Computed values

## structurally rearranged amorphous Si₃N₄ surface bearing NH₂ and NH groups, one impact of a neutral 5 eV H atom, incident along the normal, aimed at a point 0.1 Å from the highest Si atom, on a line that passes 0.60 Å from H 0.7 Å above the top and 0.66 Å from N at the top, slab at 0 K
r²SCAN molecular dynamics results
remark: one trajectory, not a mean; a learned potential made the glass
energy of the most energetic H recoil in the target: 1.75 eV

## Si(111), with one CH3 on each top Si atom, one impact of a neutral 25 eV Ar atom, incident along the normal, aimed at a point 0.1 Å from the highest Si atom, on a line that passes 0.96 Å from H 2.3 Å above the top and 0.99 Å from H 2.3 Å above the top, slab at 0 K
r²SCAN molecular dynamics results
remark: one trajectory, not a mean
energy of the most energetic H recoil in the target: 1.54 eV